Calculated properties

Compound, Case, Functional, 221 nm refractive index (RI) of the film, k_film(221 nm)
zircon scandium vanadate, "gap: HSE06, wavelength: 221, period: 90, width: 27, height: 134", "r2SCAN+U with the gap of HSE06, with independent particles", 2.86, 1.05